Calculated properties

| formula | symmetry | theory | result |
|---|---|---|---|
| CaPtF6 | P-31c | HSE06 | computed band gap 4.9 eV |
| CrF6TlZn | P312 | r2SCAN+U shifted to the HSE06 gap | refractive index at long wavelengths 1.57; electronic permittivity 2.46; refractive index at 589 nm 1.59; birefringence at long wavelengths 0.007; birefringence at 589 nm 0.007; Abbe number 48 |
| AmI4 | P-1 | r2SCAN+rVV10 | energy of formation -1.1 eV/atom |
| H3ILi4O3 | P2_1/m | r²SCAN | mean electron mass 0.49 m_e |